| Formula | Symmetry | Case | Functional | Remark | Result |
|---|---|---|---|---|---|
| trigonal FrK2F3 | P-3m1 | uniaxially strained by +1.2% along [0001] | PBEsol | without LO-TO splitting | highest Γ-point phonon frequency 268 cm-1 |
| Ni2Sn | Pmmn | - | HISS | - | density of states within about 0.2 eV of the Fermi energy 0.237 states/eV per atom |
| hexagonal Ti3ZnN | P6_3/mmc | - | PET-OMat-S (machine-learned potential) | - | arithmetic mean of the Voigt and Reuss shear moduli 61.08 GPa; Young's modulus E in the Hill approximation 158.3 GPa; C11 238.1 GPa; C12 74.33 GPa; C13 72.97 GPa; C33 247.3 GPa |
| cubic TiRhP | F-43m | - | PBEsol | - | computed minimum direct energy gap 1.983 eV |
| orthorhombic FeCoNiPt | Pmmm | - | HSE06 | - | density of states within about 0.4 eV of the Fermi energy 0.302 states/eV per atom; spin polarisation near the Fermi level -46.64 %; maximum site-projected spin moment 3.495 μB; enthalpy of mixing ΔH_mix from the P4/mmm end members FeCoNi2 and FeCoPt2 -48.80 meV per atom |
| triclinic Sc4Al3GaO12 | P-1 | - | B3LYP | - | volume 9.7 A^3/atom |
| rhombohedral Mg2HgZn2S5 | R3m | - | HSE06 | - | volume 22.2 A^3/atom |
| tetragonal MnRh2Al3 | P4/mmm | biaxial ε_∥ = -0.75%, (001) plane | SevenNet-0 (machine-learned potential) | - | wavenumber of the lowest-lying optical phonon at the Brillouin zone centre (negative if imaginary) 101.9 cm-1 |
| Mo2Ru4AgAl | R-3m | -3.6% uniaxial strain along [0001] | r2SCAN | - | computed band gap 0.00 eV |
| tetragonal VGeO4 | I-4 | uniaxially strained by -3% along [001] | PBEsol | - | volume 18.2 A^3/atom |
| tetragonal CaZn2Si2 | I4/mmm | - | LDA | - | wavenumber of the lowest-lying optical phonon at the Brillouin zone centre (negative if imaginary) -61.97 cm-1 |
| rhombohedral In3Al4As7 | R3m | - | vdW-DF-C09 | - | m_h* (harmonic average over directions) 0.147 m₀ |
| ZrTiC2 | Pmmn | - | SG4 | - | ΔE_f -0.84 eV atom⁻¹ |
| orthorhombic CoNiB2 | Amm2 | at 12 GPa | PBEsol | - | density of states within about 0.2 eV of the Fermi energy 0.487 states/eV per atom; avg. Fermi velocity v_F 3.441 10⁵ m/s; Drude plasma energy ħω_p averaged over directions 5.044 eV; (ρλ)_avg over directions 7.724 10⁻¹⁶ Ω m² |
| monoclinic SbTeSe4 | P2/m | - | r2SCAN | doubtful: the cell and its end members may not have kept one structure | enthalpy of mixing ΔH_mix from the P2/m end members SbTe5 and SbSe5 -53.91 meV per atom |
| rhombohedral Al5P3NSb | R3m | - | HSE06 | doubtful: it includes the strain energy of another functional's geometry | ΔE_f -0.48 eV atom⁻¹ |